Computed values

Mg3Ga2 (Immm) | r2SCAN meta-GGA | Ga 4s partial density of states at the Fermi level per eV per Ga atom: 0.076 | Ga 4p partial density of states at the Fermi level per eV per Ga atom: 0.44
CoCrRu (P2_1/m) | r2SCAN meta-GGA | Cr 3d partial density of states at the Fermi level per eV per Cr atom: 0.87 | Co 3d partial density of states at the Fermi level per eV per Co atom: 0.76 | Ru 4d partial density of states at the Fermi level per eV per Ru atom: 0.50
AsPt5Ti (P4/mmm) | r2SCAN meta-GGA | Ti 3d partial density of states at the Fermi level per eV per Ti atom: 1.31 | Pt 5d partial density of states at the Fermi level per eV per Pt atom: 0.41 | As 4s partial density of states at the Fermi level per eV per As atom: 0.15 | As 4p partial density of states at the Fermi level per eV per As atom: 0.30
FeN2Se2 (C2/m) | r²SCAN+rVV10 | Fe 3d partial density of states at the Fermi level per eV per Fe atom: 0.34 | N 2p partial density of states at the Fermi level per eV per N atom: 0.00 | Se 4p partial density of states at the Fermi level per eV per Se atom: 0.20
Al3CrMn4 (P4/mmm) | r2SCAN meta-GGA | Cr 3d partial density of states at the Fermi level per eV per Cr atom: 0.45 | Mn 3d partial density of states at the Fermi level per eV per Mn atom: 0.69 | Al 3p partial density of states at the Fermi level per eV per Al atom: 0.18
GaLaMgPd2 (I-4m2) | r2SCAN meta-GGA | La 5d partial density of states at the Fermi level per eV per La atom: 0.81 | La 4f partial density of states at the Fermi level per eV per La atom: 0.11 | Pd 4d partial density of states at the Fermi level per eV per Pd atom: 0.19 | Ga 4s partial density of states at the Fermi level per eV per Ga atom: 0.091 | Ga 4p partial density of states at the Fermi level per eV per Ga atom: 0.69
AlGa3V12 (Pmmm) | r2SCAN meta-GGA | V 3d partial density of states at the Fermi level per eV per V atom: 0.81 | Ga 4s partial density of states at the Fermi level per eV per Ga atom: 0.015 | Ga 4p partial density of states at the Fermi level per eV per Ga atom: 0.20 | Al 3p partial density of states at the Fermi level per eV per Al atom: 0.19
MnAu3In (P21/m) | r2SCAN meta-GGA | Mn 3d partial density of states at the Fermi level per eV per Mn atom: 0.26 | Au 5d partial density of states at the Fermi level per eV per Au atom: 0.059 | In 5s partial density of states at the Fermi level per eV per In atom: 0.070 | In 5p partial density of states at the Fermi level per eV per In atom: 0.34
Ti2VSn (Ama2) | r2SCAN meta-GGA | Ti 3d partial density of states at the Fermi level per eV per Ti atom: 0.95 | V 3d partial density of states at the Fermi level per eV per V atom: 0.70 | Sn 5s partial density of states at the Fermi level per eV per Sn atom: 0.010 | Sn 5p partial density of states at the Fermi level per eV per Sn atom: 0.12
CoCr2Rh9 (P4/mmm) | r2SCAN meta-GGA | Cr 3d partial density of states at the Fermi level per eV per Cr atom: 0.75 | Co 3d partial density of states at the Fermi level per eV per Co atom: 0.84 | Rh 4d partial density of states at the Fermi level per eV per Rh atom: 0.80
La3Sc2Se7 (C2/m) | r²SCAN+rVV10 | La 5d partial density of states at the Fermi level per eV per La atom: 0.23 | La 4f partial density of states at the Fermi level per eV per La atom: 0.045 | Sc 3d partial density of states at the Fermi level per eV per Sc atom: 0.36 | Se 4p partial density of states at the Fermi level per eV per Se atom: 0.018
DyIn4Pt4 (P6_3/mmc) | r2SCAN meta-GGA | Dy 5d partial density of states at the Fermi level per eV per Dy atom: 0.41 | Pt 5d partial density of states at the Fermi level per eV per Pt atom: 0.20 | In 5s partial density of states at the Fermi level per eV per In atom: 0.054 | In 5p partial density of states at the Fermi level per eV per In atom: 0.37
Ba2GeSi (P2_1/m) | r2SCAN meta-GGA | Ba 5d partial density of states at the Fermi level per eV per Ba atom: 0.29 | Ge 4s partial density of states at the Fermi level per eV per Ge atom: 0.018 | Ge 4p partial density of states at the Fermi level per eV per Ge atom: 0.094 | Si 3p partial density of states at the Fermi level per eV per Si atom: 0.094
C2Nb4SiSn (P-6m2) | r2SCAN meta-GGA | Nb 4d partial density of states at the Fermi level per eV per Nb atom: 0.81 | Sn 5s partial density of states at the Fermi level per eV per Sn atom: 0.075 | Sn 5p partial density of states at the Fermi level per eV per Sn atom: 0.22 | Si 3p partial density of states at the Fermi level per eV per Si atom: 0.23 | C 2p partial density of states at the Fermi level per eV per C atom: 0.090
AlCaNi2 (P6_3/mmc) | r2SCAN meta-GGA | Ca 3d partial density of states at the Fermi level per eV per Ca atom: 0.25 | Ni 3d partial density of states at the Fermi level per eV per Ni atom: 0.54 | Al 3p partial density of states at the Fermi level per eV per Al atom: 0.54
Au3Ba2InSb4 (P-4m2) | r²SCAN+rVV10 | Ba 5d partial density of states at the Fermi level per eV per Ba atom: 0.16 | Au 5d partial density of states at the Fermi level per eV per Au atom: 0.098 | In 5s partial density of states at the Fermi level per eV per In atom: 0.15 | In 5p partial density of states at the Fermi level per eV per In atom: 0.17 | Sb 5s partial density of states at the Fermi level per eV per Sb atom: 0.039 | Sb 5p partial density of states at the Fermi level per eV per Sb atom: 0.35
Al2Co9Nb (P4/mmm) | r2SCAN meta-GGA | Nb 4d partial density of states at the Fermi level per eV per Nb atom: 1.09 | Co 3d partial density of states at the Fermi level per eV per Co atom: 0.55 | Al 3p partial density of states at the Fermi level per eV per Al atom: 0.30
Ag8GaIn2 (C2/m) | r2SCAN meta-GGA | Ag 4d partial density of states at the Fermi level per eV per Ag atom: 0.050 | In 5s partial density of states at the Fermi level per eV per In atom: 0.099 | In 5p partial density of states at the Fermi level per eV per In atom: 0.47 | Ga 4s partial density of states at the Fermi level per eV per Ga atom: 0.099 | Ga 4p partial density of states at the Fermi level per eV per Ga atom: 0.61
AsBaS3 (Pna2_1) | r²SCAN+rVV10 | Ba 5d partial density of states at the Fermi level per eV per Ba atom: 0.024 | As 4s partial density of states at the Fermi level per eV per As atom: 0.092 | As 4p partial density of states at the Fermi level per eV per As atom: 0.14 | S 3p partial density of states at the Fermi level per eV per S atom: 0.17
Co6Ga6Hf (Immm) | r2SCAN meta-GGA | Hf 5d partial density of states at the Fermi level per eV per Hf atom: 0.32 | Co 3d partial density of states at the Fermi level per eV per Co atom: 0.37 | Ga 4s partial density of states at the Fermi level per eV per Ga atom: 0.011 | Ga 4p partial density of states at the Fermi level per eV per Ga atom: 0.077
LaAl (Cmcm) | r2SCAN meta-GGA | La 5d partial density of states at the Fermi level per eV per La atom: 0.41 | La 4f partial density of states at the Fermi level per eV per La atom: 0.050 | Al 3p partial density of states at the Fermi level per eV per Al atom: 0.16
Co3Sn2Y (P6/mmm) | r2SCAN meta-GGA | Y 4d partial density of states at the Fermi level per eV per Y atom: 0.60 | Co 3d partial density of states at the Fermi level per eV per Co atom: 0.69 | Sn 5s partial density of states at the Fermi level per eV per Sn atom: 0.024 | Sn 5p partial density of states at the Fermi level per eV per Sn atom: 0.22
Ca3Sn (P6_3/mmc) | r2SCAN meta-GGA | Ca 3d partial density of states at the Fermi level per eV per Ca atom: 0.27 | Sn 5s partial density of states at the Fermi level per eV per Sn atom: 0.002 | Sn 5p partial density of states at the Fermi level per eV per Sn atom: 0.048
NiSn2Sr2 (C2/m) | r2SCAN meta-GGA | Sr 4d partial density of states at the Fermi level per eV per Sr atom: 0.45 | Ni 3d partial density of states at the Fermi level per eV per Ni atom: 0.77 | Sn 5s partial density of states at the Fermi level per eV per Sn atom: 0.032 | Sn 5p partial density of states at the Fermi level per eV per Sn atom: 0.59
GeNb (P2_13) | r2SCAN meta-GGA | Nb 4d partial density of states at the Fermi level per eV per Nb atom: 0.58 | Ge 4s partial density of states at the Fermi level per eV per Ge atom: 0.013 | Ge 4p partial density of states at the Fermi level per eV per Ge atom: 0.15
CuN2Zr4 (Cmcm) | r2SCAN meta-GGA | Zr 4d partial density of states at the Fermi level per eV per Zr atom: 0.54 | Cu 3d partial density of states at the Fermi level per eV per Cu atom: 0.14 | N 2p partial density of states at the Fermi level per eV per N atom: 0.085
Pu2I5 (C2/c) | r²SCAN+U | Pu 6d partial density of states at the Fermi level per eV per Pu atom: 0.074 | Pu 5f partial density of states at the Fermi level per eV per Pu atom: 3.74 | I 5p partial density of states at the Fermi level per eV per I atom: 0.064
I6NiPd2 (C2/m) | r²SCAN+U+rVV10 | Ni 3d partial density of states at the Fermi level per eV per Ni atom: 0.029 | Pd 4d partial density of states at the Fermi level per eV per Pd atom: 0.080 | I 5p partial density of states at the Fermi level per eV per I atom: 0.088
Ni2Pd8Zn (C2/m) | r2SCAN meta-GGA | Ni 3d partial density of states at the Fermi level per eV per Ni atom: 0.95 | Pd 4d partial density of states at the Fermi level per eV per Pd atom: 0.68 | Zn 3d partial density of states at the Fermi level per eV per Zn atom: 0.008
Co6P4Ti (P-6m2) | r2SCAN meta-GGA | Ti 3d partial density of states at the Fermi level per eV per Ti atom: 1.13 | Co 3d partial density of states at the Fermi level per eV per Co atom: 0.32 | P 3p partial density of states at the Fermi level per eV per P atom: 0.098
La3Se4 (I-43d) | r²SCAN+rVV10 | La 5d partial density of states at the Fermi level per eV per La atom: 1.44 | La 4f partial density of states at the Fermi level per eV per La atom: 0.46 | Se 4p partial density of states at the Fermi level per eV per Se atom: 0.11
AsLa2Rh4Sb3 (P-4m2) | r2SCAN meta-GGA | As 4p partial density of states at the Fermi level per eV per As atom: 0.19